Sc$_3$Hf$_5$P$_8$ (#166) by r2SCAN → 450 nm reflectance 37 %, 550 nm reflectance 34 %, 633 nm reflectance 31 %, 650 nm reflectance 31 %
TaRuIrPt (#47) by r2SCAN → 450 nm reflectance 61 %, 550 nm reflectance 61 %, 633 nm reflectance 58 %, 650 nm reflectance 58 %
Ca$_3$AgGa$_2$ (#65) by r2SCAN → 450 nm reflectance 49 %, 550 nm reflectance 56 %, 633 nm reflectance 63 %, 650 nm reflectance 65 %
SrAgSn (#44) by r2SCAN → 450 nm reflectance 54 %, 550 nm reflectance 56 %, 633 nm reflectance 53 %, 650 nm reflectance 53 %
La$_3$Ir$_2$ (#167) by r2SCAN → 450 nm reflectance 48 %, 550 nm reflectance 45 %, 633 nm reflectance 40 %, 650 nm reflectance 40 %
YTaAl (#129) by r2SCAN → 450 nm reflectance 44 %, 550 nm reflectance 52 %, 633 nm reflectance 52 %, 650 nm reflectance 53 %
Cu$_3$Au$_2$Zn$_8$ (#65) by r2SCAN → 450 nm reflectance 68 %, 550 nm reflectance 80 %, 633 nm reflectance 85 %, 650 nm reflectance 85 %
Ga$_2$SnBi$_2$ (#139) by r2SCAN+rVV10 → 450 nm reflectance 76 %, 550 nm reflectance 83 %, 633 nm reflectance 83 %, 650 nm reflectance 83 %